First-principles data

DFT (r2SCAN) run on La4Ac2O6Te3 in #71 finished: theoretical smallest valence-to-conduction band separation at the same k-point = 2.38 eV
r2SCAN+rVV10, for the best-conducting or the mean polarisation run on K2Ag3BH4 in #146 finished: photon energy for an interband contribution of 1 to the imaginary permittivity (light polarized along the best-conducting direction or polarization-averaged) = 3.26 eV, lowest plasmon energy (best-conducting or mean polarization) = 3.06 eV
hybrid DFT (HSE06) run on LiBi2SbO6 in #146 finished: theoretical Eg = 4.48 eV
r2SCAN+rVV10 run on LiSbTe2 in #166 finished: static dielectric constant = 234.4